{"formula": "α-Sr2VO4(001) surface", "sg": "No. 139", "case": "film thickness 12.8 Å", "xc": "GGA-PBEsol", "magnetic moment [μB/atom]": 0.11}
{"formula": "Co1 Ni1 Pt2", "sg": "No. 65", "xc": "r²SCAN", "magnetic moment [μB/atom]": 0.94}
{"formula": "Mg3NiO4", "sg": "Pm-3m", "xc": "GGA-PBEsol", "remark": "not the ground state", "magnetic moment [μB/atom]": 0.00}
{"formula": "β-MnO2(001) surface", "sg": "No. 136", "case": "film thickness 5.7 Å", "xc": "GGA-PBEsol", "remark": "not the ground state", "magnetic moment [μB/atom]": 1.00}
{"formula": "Co3 Gd1 Ni2", "sg": "No. 65", "xc": "rSCAN", "remark": "not the ground state", "magnetic moment [μB/atom]": 2.07}
{"formula": "Cl1 O1 V1", "sg": "No. 59", "case": "nanosheet, 1-layer slab", "xc": "PBE+U", "magnetic moment [μB/atom]": 0.67}
{"formula": "Pr", "sg": "No. 194", "xc": "r²SCAN+rVV10", "magnetic moment [μB/atom]": 3.08}
{"formula": "B20-type MnGe(001) surface", "case": "film thickness 7.0 Å", "xc": "GGA-PBEsol", "magnetic moment [μB/atom]": 1.08}
{"formula": "bcc Fe(111) surface", "case": "film thickness 4.9 Å", "xc": "GGA-PBEsol", "magnetic moment [μB/atom]": 2.71}
{"formula": "NiFe", "sg": "R-3m", "case": "(11-20) surface, 6.2 Å film", "xc": "GGA-PBEsol", "magnetic moment [μB/atom]": 1.77}
{"formula": "Fe1 La1 O3", "sg": "No. 221", "experiment": "Fe1 La1 O3 (orthorhombic perovskite, Pnma): saturation moment per atom 0.0088 μB (single crystal, in a saturating field, weak ferromagnetic moment of canted antiferromagnet)", "xc": "r²SCAN", "magnetic moment [μB/atom]": 0.81}
{"formula": "Fe2CoAu", "sg": "Pmmm", "case": "(110) surface, 8.5 Å film", "xc": "GGA-PBEsol", "magnetic moment [μB/atom]": 1.79}
{"formula": "FeB-type MnB(001) surface", "sg": "No. 62", "case": "film thickness 8.1 Å", "xc": "r²SCAN", "magnetic moment [μB/atom]": 1.13}
{"formula": "VSe", "sg": "P63/mmc", "case": "(11-20) surface, 5.5 Å film", "xc": "GGA-PBEsol", "remark": "not the ground state", "magnetic moment [μB/atom]": 0.28}
{"formula": "Br4 Fe1 I4 Ni3", "case": "nanosheet", "xc": "GGA-PBEsol", "magnetic moment [μB/atom]": 0.83}
{"formula": "face-centered cubic Co", "experiment": "saturation moment per atom 1.7 μB (close-packed cubic)", "xc": "WC", "magnetic moment [μB/atom]": 1.63}
{"formula": "MnS2", "sg": "Pa-3", "case": "(001) surface, 5.4 Å film", "xc": "GGA-PBE", "magnetic moment [μB/atom]": 1.00}
{"formula": "B20 MnSi(001) surface", "case": "film thickness 6.7 Å", "xc": "BLYP", "magnetic moment [μB/atom]": 0.85}
{"formula": "CoTi", "case": "(110) film, about 8 Å thick, with Mn for the outermost Ti", "xc": "GGA-PBEsol", "magnetic moment [μB/atom]": 1.13}
{"formula": "L12 PtNi3(111) surface", "sg": "No. 221", "case": "film thickness 6.3 Å", "xc": "WC", "magnetic moment [μB/atom]": 0.68}
{"formula": "CuAl2O4", "sg": "Fd-3m", "xc": "PBE+D3(BJ)", "magnetic moment [μB/atom]": 0.14}
{"formula": "Sr3Fe2O5", "sg": "Immm", "xc": "r²SCAN", "magnetic moment [μB/atom]": 0.67}
{"formula": "IrCo2Ni", "sg": "Pmmm", "case": "(110) surface, 6.3 Å film", "xc": "PW91", "remark": "not the ground state", "magnetic moment [μB/atom]": 1.22}
{"formula": "Cr1 Ir3 Si4", "sg": "No. 146", "xc": "r²SCAN", "magnetic moment [μB/atom]": 0.12}
{"formula": "Ag1 Al2 Co1(110) surface", "sg": "No. 99", "case": "film thickness 9.0 Å", "xc": "GGA-PBEsol", "magnetic moment [μB/atom]": 0.10}
{"formula": "fcc Ni(110) surface", "case": "film thickness 3.7 Å", "xc": "GGA-PBE", "magnetic moment [μB/atom]": 0.76}
{"formula": "Co1 Fe1", "case": "(110)-oriented slab, thickness ~10 Å, Ru replacing the outermost Co atoms", "xc": "r²SCAN", "magnetic moment [μB/atom]": 2.21}
{"formula": "Mn2AsPS6", "case": "sheet", "xc": "BLYP", "magnetic moment [μB/atom]": 0.40}
{"formula": "WMoIrCo5", "sg": "Amm2", "xc": "vdW-DF-cx", "magnetic moment [μB/atom]": 0.19}
{"formula": "Fe1 Rh1", "case": "(110)-oriented slab, film thickness ~10 Å", "xc": "GGA-PBEsol", "magnetic moment [μB/atom]": 2.11}
{"formula": "Al1 Mn2 Zn1", "sg": "No. 123", "xc": "GGA-PBE", "magnetic moment [μB/atom]": 1.29}
{"formula": "Ni3 Pd2", "case": "(100)-oriented slab, approximately 7 Å thick, {211} in cubic notation, with indium replacing the outermost palladium", "xc": "PW91", "magnetic moment [μB/atom]": 0.32}